Computed values

compound & case & theory & remark & transition level above valence band (+5/+4) [eV] & transition level below conduction band (+5/+4) [eV] \\
\hline
4H-CSi & Er substitutional on C, on the 2a site with 4 Si neighbours at a mean 1.89 Å & DFT-HSE06 & a charge may not be stable; an unsure finite-size correction; the host's gap may be too narrow; not checked against measurements; 4f levels left out & 0.01 & 3.13 \\